Simulation summary

| crystal | symmetry | theory | one-dimensional rms displacement of Mn atoms at 0 K [Å] | one-dimensional rms displacement of Si atoms at 0 K [Å] | one-dimensional rms displacement of Te atoms at 0 K [Å] |
|---|---|---|---|---|---|
| trigonal manganese silicon telluride | P-31c, #163 | r2SCAN+rVV10 | 0.055 | 0.050 | 0.041 |